- SrLaAuSTe<sub>2</sub> (010) surface [No. 63], slab thickness = 21.6 Å: HSE06 hybrid DFT valence band maximum below the vacuum level 4.0 eV